First-principles data

At the r2SCANh level, a nitrogen dopant on an oxygen site (NO) (next to 1 W) in tetragonal tungstia (No. 130) (4.17% N-doped) shows a theoretical gap between filled and empty levels of 0.000 eV and a net spin moment of the cell of 1 μB.

According to MS2, a neutral O vacancy in Li2O (Fm-3m) (48-atom cell) has a theoretical gap between filled and empty levels of 2.601 eV.

At the DFT (PBEsol) level, an iodine dopant on a sulfur site (IS) in ordered CdS0.5Se0.5 (No. 123) (1 of 8 replaced) shows a theoretical gap between filled and empty levels of 0.000 eV.

According to revPBE, an antimony dopant on a tin site (SbSn) (next to 4 Sn) in Sn2SiGe3 (No. 156) (1 of 12 replaced) has a theoretical gap between filled and empty levels of 0.000 eV.

At the r2SCAN meta-GGA level, Sb4Te5Se (P1) shows a theoretical gap between filled and empty levels of 0.100 eV.

According to DFT (PBE), a fluorine dopant on an oxygen site (FO) in K2TaBiO6 (No. 225) (1 of 18 replaced) has a theoretical gap between filled and empty levels of 0.000 eV.

At the HSEsol level, Y6Sc6In3Si2N13 (No. 1) (long dopant–dopant distance) shows a theoretical gap between filled and empty levels of 0.000 eV.

At the DFT-LDA level, Sn substituting for P (site 4 of 6) in InGaP2 (Pm) (1 in 12) shows a theoretical gap between filled and empty levels of 0.000 eV.

At the DFT (PBEsol) level, In substituting for Si in Ge3Si (Pmn21) (1 in 8) shows a theoretical gap between filled and empty levels of 0.000 eV.

According to revPBE, a neutral antimony vacancy defect (VSb) in ordered InAs0.5Sb0.5 (No. 156) (36-atom supercell at +1% (0001) epitaxial strain) has a theoretical gap between filled and empty levels of 0.000 eV.

According to RPBE, an arsenic dopant on a sulfur site (AsS) in ReSTe (No. 216) (12.5% As-doped) has a theoretical gap between filled and empty levels of 0.000 eV.

At the DFT (PBEsol) level, a neutral lead vacancy defect (VPb) in BaCa2PbO (No. 123) (30-site supercell) shows a theoretical gap between filled and empty levels of 0.000 eV.